Computed values

With r²SCAN+D3(BJ), we obtain for a neutral Al antisite on the In site (AlIn) in scandium indium aluminum nitride (ScInAlN3) in C2/c, monoclinic (vs. pure elements, 36 atoms/cell) an E_f of -2.72 eV. Calculations on a Sb substitutional on Ir (SbIr) in NiAs-type IrSn in P63/mmc, hexagonal (Sb doping level: 8.33%) with HSE06 hybrid DFT yield a near-Fermi-level density of states (DOS, window half-width ≈ 0.4 eV) of 0.363 states/eV per atom.